Calculated properties

formula; symmetry; case; theory; remark; result
HCOOH adsorbed on Ru(0001) precovered with 1.9 chd per nm²; -; 1.59 nm² cell, chd: 1,3-cyclohexadiene; r2SCAN+rVV10//rev-vdW-DF2; "the same calculation in rev-vdW-DF2 missed its lab check on clean surfaces; the clean surface's cell may differ in width"; coverage-induced change in adsorption energy from the clean surface (positive if weaker) 0.22 eV
dinickel silicide (Ni2Si); Pnma; one extra Re atom, kick-out configuration on an Ni site; r2SCAN; -; "Bader charge on Re -0.26 e; atomic magnetic moment of rhenium 0 μB; relaxation volume 22.9 Å^3; d_min(Re-Si) 2.41 Å; d_min(Re-Ni) 2.64 Å"
silicon (Si); -; Bi_Si–Au_Si center, charge +1, spin 3/2, about C3v symmetry, nucleus: Bi with 3 Si at 2.62 Å and 1 Au at 2.75 Å, part of the defect, 2.75 Å from the atom with the most spin; PBEsol on HSE06 geometries; "the ground state is unsure; not a gapped ground state in this method"; local spin population from Voronoi analysis 0.155 electrons
exchange reaction SiH3OCH3(g) + AlH3(g) → SiH4(g) + AlH2(CH3O)(g); -; -; transition-state theory with Eckart tunneling on CCSD(T)//ωB97X-D3(BJ); "not checked against measurements; overstated, as the saddle lies below the reactants"; "log10 k at 100 °C (high-pressure limit, k in cm³ molecule⁻¹ s⁻¹) -9.3; log10 k at 200 °C (high-pressure limit, k in cm³ molecule⁻¹ s⁻¹) -9.6; log10 k at 300 °C (high-pressure limit, k in cm³ molecule⁻¹ s⁻¹) -10.1; log10 k at 400 °C (high-pressure limit, k in cm³ molecule⁻¹ s⁻¹) -10.5"
the gas-phase silylation W(CH3)6 + SiH4 → W(SiH3)(CH3)5 + CH4; -; -; r2SCAN-D4//ωB97X-D3(BJ); not checked against measurements; ΔH‡(298 K) relative to separated reactants on the singlet surface 54.1 kJ/mol
Al2O3/4H-SiC(0001); -; "Al atom (bonded to 5 O at 1.84 to 1.98 Å; 3.0 Å from the defect's centre; 1.7 Å into the amorphous Al2O3 from the interface at the Si face (0001) of 4H-SiC) at interstitial H (charge +1; 1.2 Å into the amorphous Al2O3 from the interface at the Si face (0001) of 4H-SiC) in a stack"; PBEsol ΔSCF on HSE06 geometries; "atoms' shifts narrowly missed their lab check; one small model of the interface; the frozen core made Al's shifts 12% off in test molecules"; "core-level shift (CLS) of Al 2p from its mean binding energy inside the pristine (defect-free) amorphous Al2O3 0.27 eV; initial-state contribution to the Al 2p core-level shift relative to the mean line position inside defect-free amorphous Al2O3 0.50 eV; final-state relaxation component of the aluminum 2p photoemission shift from the average line inside the amorphous Al2O3 before the defect is introduced -0.23 eV"
HfZrO4; Pc; Si on Hf's site next to Si on Hf's site, polar orthorhombic phase, Hf and Zr in alternate (001) planes, charge -1, spin 1/2, about C1 symmetry, nucleus: Si with 4 O at 1.66 to 1.70 Å, part of the defect, 3.55 Å from the atom with the most spin; HSE06; this charge is never the stable one; local spin population from Voronoi analysis 0.001 electrons
the gas-phase protolysis GeCl3I + HI → GeCl2I2 + HCl; -; -; PBE0-D3(BJ)//ωB97X-D3(BJ); -; enthalpy change from reactants to products at 298 K -12.0 kJ/mol
CHCHCC adsorbed on the Rh (100) facet; -; -; rev-vdW-DF2; -; "minimum adsorbate–surface C–Rh distance 2.01 Å; longest C-C bond length in the adsorbate 1.46 Å; d_C–H of the adsorbed species 1.10 Å"
P diffusion along the symmetrical [1-10] tilt boundary (Σ = 3, (112) boundary plane) in face-centred cubic Ir; -; -; PBEsol; the same calculation in r2SCAN missed its lab check; segregation energy, E_seg, with respect to the most stable bulk site in Ir (negative for attraction) -1.23 eV
amorphous InGaZnO4 surface carrying 6.9 × 10¹⁴ OH/cm²; -; band of the O-H stretch of OH bonded to Ga and In (one mode per cell) at the reacting site after the step O-H* + AlMe3 → O-AlMe2* + CH4, 1.2 nm² supercell; r2SCAN+rVV10; "not checked against measurements; one small patch, and a learned potential made the glass; the product may have lower forms"; IR band intensity per simulation cell (electric field along the surface normal) 28 km/mol
GaN(10-10), with one NH2 on each top Ga and one H on each top N, after adsorbing 6.1 HCl per nm²; -; 0.99 nm² cell; RPBE//r2SCAN+rVV10; -; shift of the vacuum level from the unmodified surface, relative to the potential deep in the slab 1.11 eV
zircon (ZrSiO4); -; Ni_i; r2SCAN with HSE06 band edges; "a lower state may be missing; less sure for a partly filled d or f shell; the host's gap may be too narrow"; "(+2/+1) CTL above the VBM 3.34 eV; (+2/+1) CTL below the CBM 3.11 eV; (+1/0) CTL above the VBM 4.51 eV; (+1/0) CTL below the CBM 1.94 eV"
antipolar orthorhombic (Pbca) HfO2 with Se on 1.56% of the anion sites; -; fully relaxed Hf32O63Se supercell; PBEsol; not checked against measurements; "smallest of the three pseudocubic lattice parameters 5.015 Å; median of the three pseudocubic lattice parameters 5.059 Å; longest pseudocubic lattice parameter 5.241 Å"
monoclinic hafnium oxide; -; Sr_Hf–Nb_Hf center, charge 0, spin 1/2, about C1 symmetry, nucleus: Hf with 7 O at 2.03 to 2.28 Å, 3.89 Å from the atom with the most spin; r2SCAN on HSE06 geometries; "this charge is never the stable one; the isotropic part lacks core polarization"; "¹⁷⁷Hf Fermi contact hyperfine interaction 3.86 MHz; ¹⁷⁷Hf anisotropic hyperfine parameter b (A∥ = a + 2b) 3.15 MHz"
F diffusion along the Rh(111)/N-terminated TiN(111) coincidence interface; -; 16:13 lattice match, 13.9° rotation, strains of -0.4% and -0.4% in TiN; RPBE; "the same calculation in r2SCAN missed its lab check; an idealized interface; metastable, as the host can rebuild around the defect; some host atoms leave their sites in the lowest form"; "activation energy difference relative to bulk diffusion, along the easiest direction -0.66 eV; Q_gb,min − Q_bulk + E_seg -2.51 eV"